First-principles data

La$_2$YP$_3$ (space group I4/mmm, #139) by r2SCAN+rVV10 => elastic constant (C11) 146 GPa, elastic constant (C12) 67.0 GPa, elastic constant (C13) 28.9 GPa, elastic constant (C33) 186 GPa, elastic constant (C44) 39.9 GPa, elastic constant (C66) 77.2 GPa